DFT results

## TaAsO₅ (P4/nmm, tetragonal)
r²SCAN results
average electron effective mass: 0.84 m0

## PbCdI₄ (P2/m, monoclinic)
PBE+D3(BJ) results
average electron effective mass: 0.51 m0